1. Co (Fm-3m), step running along the [011] direction on the (100) facet, no reconstruction, monolayer-high, from the (5 -1 1) vicinal surface with 6.1 Å wide terraces: r²SCAN+rVV10 on rescaled PBEsol geometries (remark: such dipoles came out smaller than the few measured ones) electric dipole moment of one repeat length of step (positive for work function change ΔΦ < 0) 0.007 D
2. pristine TiN (100) facet, surface Ti atom (bonded to 5 N, and to Si of the adsorbate; level with the adsorbate-free surface's top heavy atom) beside the adsorbed product of the step SiH4 → SiH3* + H*, coverage 0.86 × 10¹⁴ cm⁻²: RPBE ΔSCF on r²SCAN+rVV10 geometries (remark: its lab check passed, but had no case like this; the program warned about the relaxation's electronic state; the product may have lower forms) Ti 2p3/2 CLS relative to the substrate component 0.08 eV
3. cleavage of CH2* into CH* and H* on the Al/Cu-terminated (101) surface of θ-phase CuAl2: harmonic transition-state theory on RPBE//rev-vdW-DF2 decadic logarithm of the forward rate coefficient in s⁻¹ at 200 °C 1.1, decadic logarithm of the forward rate coefficient in s⁻¹ at 300 °C 3.1, decadic logarithm of the forward rate coefficient in s⁻¹ at 400 °C 4.6, log10 of the reverse rate constant in s⁻¹ at 300 °C, per site at unit coverages 6.2
4. OH-terminated α-cristobalite SiO2(101) with 4.9 single Si-OH groups per nm², band of the O-H stretch of weakly hydrogen-bonded OH bonded to Si (the lower in wavenumber of 2 such; 2 modes per cell) at the reacting site after the step O-SiMe3* + AlCl3 → O-AlCl2* + SiMe3Cl (earlier: SiMe3(NMe2) binds at O-H and loses NMe2 as HNMe2), cell area 1.6 nm²: r²SCAN+rVV10 (remark: such values missed their lab check in r2SCAN+rVV10; the product may have lower forms) harmonic vibrational frequency (intensity-weighted average) 3684 cm⁻¹, harmonic wavenumber with deuterium substituted for hydrogen 2683 cm⁻¹